DFT results

Task: estimate the r2SCAN result for amorphous AlLaLuON (23.9 at.% Al, 14.3 at.% La, 3.8 at.% Lu, 48.2 at.% O and 9.9 at.% N) (remark: a learned potential made the glass).
Answer: static dielectric constant 16.169